Calculated properties

Task: estimate the r2SCAN result for GeC [P6̄m2].
Answer: calculated largest energy gap near the Fermi level 0.753 eV and calculated gap between the highest occupied and lowest unoccupied levels 0.753 eV

Q: What does HSE06 give for the (001) surface of HfTi5In6 [Immm] (19.0 Å film)?
A: The DOS near E_F (about ±0.2 eV) is 0.629 states/eV per atom.

Task: estimate the PBEsol result for SrMg₄Ag₂ [P4₂/mnm].
Answer: volume per atom 23.3 Å³ per atom

Task: estimate the PBEsol result for a Ni substitutional on Co (12-fold site) in YCo₉Si₂ [I4₁/amd] (1 out of 18).
Answer: ΔE_sub -0.25 eV

Q: What does PBEsol give for a slab model of the (100) surface of Fe₄Pt₂Pd₂Ni (slab thickness of about 11 Å, indexed in the ordered cell, Pd atoms nearest the surface replaced with Ag) (remark: doubtful)?
A: The DOS near E_F (about ±0.2 eV) is 0.848 states/eV per atom and the DOS spin polarization near E_F is -50.73 %.

Task: estimate the HISS result for a Cd₂ZnSe₃(101̄0) slab [P31m] (12.6 Å thin film).
Answer: E_vac − E_CBM 3.97 eV

Q: What does WC give for Ba substituting for K (12-fold site) in K3CrO8 [I-42m] (1 in 6) (remark: doubtful: it includes the strain energy of another functional's geometry)?
A: The ΔE_sub is -1.31 eV.

Task: estimate the PBEsol result for In₂GaAl₃P₆ [C2].
Answer: calculated largest energy gap near the Fermi level 1.462 eV and calculated gap between the highest occupied and lowest unoccupied levels 1.462 eV